Calculated properties

CCSD(T)//ωB97X-D3(BJ) run on the gas-phase ligand exchange MoI4 + Al(CH3)2Cl → MoClI3 + Al(CH3)2I (remark: not checked against measurements) finished: enthalpy of reaction at 298 K = 28.0 kJ mol⁻¹